Computed values

formula; symmetry; theory; result; experiment
Sc4Se3Te3; Pm; GGA-PBEsol; formation energy per atom -1.39 eV atom⁻¹; -
L21 GaMnNi2; -; GGA-PBEsol; "C12 179.3 GPa; C44 125.7 GPa; max. atomic spin moment ms 3.179 μ_B; isotropic Poisson ratio (VRH) 0.387"; C12 143 GPa (L2_1 austenite, single crystal, 300 K, near-stoichiometric, ultrasound), C44 102 GPa (L2_1), ordered moment 3.05 μB (for Mn, 220 K, powder neutron diffraction)